a-HfO2 with OH coverage of 6.7 nm⁻², Hf atom (in C6H18HfN3; bonded to 3 N, and to 2 O of the surface) of the adsorbed product of the step O-H* + Hf(NMe2)4 → O-Hf(NMe2)3* + HNMe2, coverage 0.84 per nm² by r2SCAN ΔSCF on r2SCAN+rVV10 geometries (remark: its lab check passed, but had no case like this; one small patch, and a learned potential made the glass; the product may have lower forms; less sure for a transition metal in a compound) -> Hf 4f7/2 binding energy shift relative to the substrate peak -0.54 eV, ΔBE_initial(Hf 4f7/2) vs. substrate peak -0.67 eV, final-state (screening) contribution to the Hf 4f7/2 binding energy shift from the substrate line 0.13 eV
a-SiO2 with OH coverage of 4.1 nm⁻², Hf atom (in C11H24HfN3; bonded to 3 N and 5 C, and to O of the surface) of reacted HfCp(NMe2)3 (turned into C11H24HfN3 (with H from the slab, on O)), coverage 0.69 per nm² by PBEsol ΔSCF on r2SCAN+rVV10 geometries (remark: not checked against measurements; one small patch, and a learned potential made the glass; the surface is metastable, as it has a lower form; other products may be lower; less sure for a transition metal in a compound) -> hafnium 4f7/2 binding energy minus that of hafnium bonded to 3 nitrogen and 5 carbon atoms in gaseous HfCp(NMe2)3 0.69 eV